DFT results

A sheet of PbI2 (+2% biaxial strain in its plane) was studied in PBEsol, where its average nearest-neighbor distance equals 3.227 Å, its out-of-plane distance between the outermost atoms equals 3.617 Å, its minimum distance from Pb to its nearest neighbors equals 3.227 Å and its longest center-to-vertex distance in the Pb coordination polyhedron equals 3.227 Å.
Within PBEsol, Ga₂AlSb₃ (space group I4̄m2) is found to have an average nearest-neighbor distance of 2.653 Å, a unit cell dimension a of 4.345 Å, a lattice constant c of 18.34 Å and a Sb-site bond length averaged over the 4 nearest neighbours of 2.656 Å.
LiSbO2 (space group Pmma) (+3% biaxial strain in the (001) plane, other dimensions held) was studied in PBE, where its average nearest-neighbor distance equals 2.021 Å, its minimum distance from Sb to its nearest neighbors equals 2.102 Å and its longest center-to-vertex distance in the Sb coordination polyhedron equals 2.265 Å.
Within PBE, SnYSbS₄ (space group I4̄m2) (on the lattice of SnBiSbS4) is found to have an average nearest-neighbor distance of 2.745 Å and an Y-site bond length averaged over the 6 nearest neighbours of 2.800 Å.
Within PBEsol, TaNO (space group C2/m) (-1.5% uniaxial strain along [010], other dimensions held) is found to have an average nearest-neighbor distance of 1.937 Å, a minimum distance from Ta to its nearest neighbors of 1.904 Å and a longest center-to-vertex distance in the Ta coordination polyhedron of 2.306 Å.
Within PBEsol, Ba3SrTa2O9 (space group P-3m1) (+2% biaxial strain in the (11-20) plane, other dimensions held) is found to have an average nearest-neighbor distance of 2.184 Å, a minimum distance from Ba to its nearest neighbors of 2.844 Å and a longest center-to-vertex distance in the Ba coordination polyhedron of 3.041 Å.
Within PBE, ZrHg₃ (space group Pm3̄m) (on the lattice of ZrIr3) is found to have an average nearest-neighbor distance of 2.811 Å and a Hg-site bond length averaged over the 12 nearest neighbours of 2.811 Å.
Within PBEsol, B₂Nb₂SO₇ (space group Cm) (-3% biaxial strain in the (010) plane, other dimensions held) is found to have an average nearest-neighbor distance of 1.577 Å, a minimum distance from S to its nearest neighbors of 1.841 Å and a longest center-to-vertex distance in the S coordination polyhedron of 1.841 Å.
Within r²SCAN, Ga₆NP₃Sb₂ (space group P3m1) (on the lattice of In6NP3Sb2) is found to have an average nearest-neighbor distance of 2.462 Å and an avg. 1NN shell distance (Ga site) of 2.601 Å.
Within PBE, Mn₂CuCoGe₂ (space group P6̄m2) (+1.6% uniaxial strain along [1-100], other dimensions held) is found to have an average nearest-neighbor distance of 2.458 Å, a minimum distance from Mn to its nearest neighbors of 2.598 Å and a longest center-to-vertex distance in the Mn coordination polyhedron of 2.768 Å.
Within rev-vdW-DF2, h-boron nitride (space group P6₃/mmc) (-3% uniaxial strain along [1-100], other dimensions held) is found to have an average nearest-neighbor distance of 1.416 Å, a minimum distance from B to its nearest neighbors of 1.416 Å and a longest center-to-vertex distance in the B coordination polyhedron of 1.433 Å.
NaSb2 (space group Fd-3m) (on the lattice of NaBi2) was studied in r²SCAN, where its average nearest-neighbor distance equals 3.500 Å and its Sb-site bond length averaged over the 6 nearest neighbours equals 3.310 Å.
HfVO4 (space group Cmmm) (+1.6% uniaxial strain along [100], other dimensions held) was studied in PBEsol, where its average nearest-neighbor distance equals 1.969 Å, its minimum distance from O to its nearest neighbors equals 1.946 Å and its longest center-to-vertex distance in the O coordination polyhedron equals 2.087 Å.
hexagonal barium titanium sulfide (space group P6₃/mmc) (on the lattice of BaZrS3) was studied in PBEsol, where its average nearest-neighbor distance equals 2.640 Å and its Ti-site bond length averaged over the 6 nearest neighbours equals 2.453 Å.
Within PBEsol, a nanosheet of VSn₂S₆ (+1% biaxial strain in its plane) is found to have an average nearest-neighbor distance of 2.458 Å, an out-of-plane distance between the outermost atoms of 2.990 Å, a minimum distance from Sn to its nearest neighbors of 2.539 Å and a longest center-to-vertex distance in the Sn coordination polyhedron of 2.612 Å.
Within r²SCAN, PdAu₃ (space group I4/mmm) (+1.5% uniaxial strain along [001], other dimensions held) is found to have an average nearest-neighbor distance of 2.881 Å, a minimum distance from Pd to its nearest neighbors of 2.881 Å and a longest center-to-vertex distance in the Pd coordination polyhedron of 2.918 Å.
RbVMnO6 (space group Imma) (+2.25% biaxial strain in the (100) plane, other dimensions held) was studied in LDA, where its average nearest-neighbor distance equals 1.947 Å, its minimum distance from Mn to its nearest neighbors equals 1.767 Å and its longest center-to-vertex distance in the Mn coordination polyhedron equals 1.803 Å.
Within PBE, In3Al2GaO9 (space group P-3m1) (on the lattice of La3Al2GaO9) is found to have an average nearest-neighbor distance of 1.996 Å and an In-site bond length averaged over the 12 nearest neighbours of 2.708 Å.
Within r²SCAN, HfSe (space group P6̄m2) (on the lattice of HfS) is found to have an average nearest-neighbor distance of 2.600 Å and a Se-site bond length averaged over the 6 nearest neighbours of 2.600 Å.
Within PBEsol, 4H-silicon carbide (+2% biaxial strain in the (11-20) plane, other dimensions held) is found to have an average nearest-neighbor distance of 1.904 Å, a minimum distance from Si to its nearest neighbors of 1.903 Å and a longest center-to-vertex distance in the Si coordination polyhedron of 1.930 Å.
NdAuPb (space group P63mc) (on the lattice of NdAuSn) was studied in PBEsol, where its average nearest-neighbor distance equals 2.891 Å and its Pb-site bond length averaged over the 3 nearest neighbours equals 2.802 Å.
Within PBEsol, a sheet of MoS2 (+0.8% biaxial strain in its plane) is found to have an average nearest-neighbor distance of 2.397 Å, an out-of-plane distance between the outermost atoms of 3.102 Å, a minimum distance from Mo to its nearest neighbors of 2.397 Å and a longest center-to-vertex distance in the Mo coordination polyhedron of 2.397 Å.
Within PBE, Li₄AuF₅ (space group R3̄m) (on the lattice of Li4AgF5) is found to have an average nearest-neighbor distance of 2.078 Å and an Au-site bond length averaged over the 6 nearest neighbours of 2.603 Å.
Within r²SCAN, SrCaTi2O6 (space group I-42m) (-3.6% biaxial strain in the (001) plane, other dimensions held) is found to have an average nearest-neighbor distance of 2.017 Å, a minimum distance from O to its nearest neighbors of 1.899 Å and a longest center-to-vertex distance in the O coordination polyhedron of 1.957 Å.
PbAl₂ZrO₆ (space group P4/mmm) (on the lattice of BaAl2ZrO6) was studied in r²SCAN, where its average nearest-neighbor distance equals 2.002 Å and its Pb-site bond length averaged over the 12 nearest neighbours equals 2.776 Å.
orthorhombic dicalcium silicide (space group Pnma) (+3.6% shear strain between [100] and [010]) was studied in PBEsol, where its average nearest-neighbor distance equals 2.987 Å, its minimum distance from Ca to its nearest neighbors equals 2.938 Å and its longest center-to-vertex distance in the Ca coordination polyhedron equals 3.263 Å.
ordered Sn₀.₂₅Ge₀.₇₅S (space group Pm) (+1% uniaxial strain along [100], other dimensions held) was studied in PBEsol, where its average nearest-neighbor distance equals 2.553 Å, its minimum distance from Ge to its nearest neighbors equals 2.502 Å and its longest center-to-vertex distance in the Ge coordination polyhedron equals 3.025 Å.
A nanosheet of TiSTe (+3% biaxial strain in its plane) was studied in PBEsol, where its average nearest-neighbor distance equals 2.528 Å, its out-of-plane distance between the outermost atoms equals 3.015 Å, its minimum distance from Te to its nearest neighbors equals 2.798 Å and its longest center-to-vertex distance in the Te coordination polyhedron equals 2.798 Å.
Au₂Na (space group Fd3̄m) (+1.5% uniaxial strain along [110], other dimensions held) was studied in PBE, where its average nearest-neighbor distance equals 2.970 Å, its minimum distance from Na to its nearest neighbors equals 3.288 Å and its longest center-to-vertex distance in the Na coordination polyhedron equals 3.468 Å.
CaTaO₃ (space group I4/mcm) (on the lattice of CaRuO3) was studied in PBE, where its average nearest-neighbor distance equals 2.076 Å and its Ta-site bond length averaged over the 6 nearest neighbours equals 1.990 Å.
cobalt aluminide (CoAl) (space group P6₃/mmc) (on the lattice of CoCu) was studied in PBE, where its average nearest-neighbor distance equals 2.493 Å and its Al-site bond length averaged over the 12 nearest neighbours equals 2.531 Å.
YSc₄AlN₆ (space group Pm) (+2.4% shear strain between [001] and [010]) was studied in PBEsol, where its average nearest-neighbor distance equals 2.172 Å, its minimum distance from Al to its nearest neighbors equals 2.098 Å and its longest center-to-vertex distance in the Al coordination polyhedron equals 2.198 Å.